Formula, Symmetry, Case, Method, Result
MgSn, Pmmn, "(100) surface, 7.1 Å film", DFT-LDA, mean NN distance 2.823 Å; film thickness measured between the outermost atomic centers 6.119 Å; minimum interatomic distance 2.748 Å
Al4N3F3, C2, "(100) surface, 8.2 Å film", GGA-PBE, mean NN distance 1.858 Å; film thickness measured between the outermost atomic centers 7.908 Å; minimum interatomic distance 1.769 Å
InGaSe2, R3m, "freestanding sheet, 3 layers", PBE+D3(BJ), mean NN distance 2.572 Å; thickness d from the bottommost to the topmost atom 21.44 Å; average interlayer distance d 8.157 Å
Cd3ZnSe4, Cm, "(010) surface, 4.2 Å film", GGA-PBEsol, mean NN distance 2.469 Å; film thickness measured between the outermost atomic centers 3.131 Å; minimum interatomic distance 2.367 Å
CSi2, P3m1, "(11-20) surface, 6.4 Å film", GGA-PBEsol, mean NN distance 1.918 Å; film thickness measured between the outermost atomic centers 6.259 Å; minimum interatomic distance 1.793 Å
SrCaZn4P4, C2/m, "(010) surface, 4.0 Å film", r²SCAN, mean NN distance 2.452 Å; film thickness measured between the outermost atomic centers 2.344 Å; minimum interatomic distance 2.328 Å
Al2SeS, R3m, "freestanding sheet, 3 layers", PBE+D3(BJ), mean NN distance 2.385 Å; thickness d from the bottommost to the topmost atom 20.80 Å; average interlayer distance d 7.989 Å
tetragonal WSi2, I4/mmm, "(110) surface, 4.6 Å film", GGA-PBE, mean NN distance 2.553 Å; film thickness measured between the outermost atomic centers 2.459 Å; minimum interatomic distance 2.553 Å
TiSiO4, Pmn21, "(100) surface, 5.6 Å film", GGA-PBEsol, mean NN distance 1.725 Å; minimum interatomic distance 1.665 Å
HfSSe, P63mc, "sheet, 3 layers", PBE+D3(BJ), mean NN distance 2.603 Å; thickness d from the bottommost to the topmost atom 15.78 Å; average interlayer distance d 6.263 Å
RhCo, P-6m2, "(11-20) surface, 9.3 Å film", GGA-PBE, mean NN distance 2.501 Å; film thickness measured between the outermost atomic centers 7.981 Å; minimum interatomic distance 2.414 Å
CuAgInSn, P3m1, "(11-20) surface, 8.5 Å film", GGA-PBEsol, mean NN distance 2.624 Å; film thickness measured between the outermost atomic centers 6.948 Å; minimum interatomic distance 2.450 Å